{"compound": "AlMe3 adsorbed on amorphous SiO2 with 4.1 OH per nm²", "system": "coverage 0.69 per nm², intact", "method": "CCSD(T)-corrected RPA+rSE//r2SCAN+rVV10", "remark": "not checked against measurements; one small patch, and a learned potential made the glass; counts from the monomer, though the vapour can be largely dimers; the surface is metastable, as it has a lower form; at best metastable, as a reacted form is lower in r2SCAN+rVV10", "adsorbate binding energy Eb (more negative = stronger binding) [eV]": -1.04}